crystal; symmetry; functional; remark; E_f [eV/atom]
CsFe2Sb2; I4/mmm; r²SCAN; doubtful; -0.06